Sr₃RuO₆ (R3̄, no. 148) / r²SCAN / spin polarisation near the Fermi level 98.05 % / largest spin moment on one atom 1.508 μB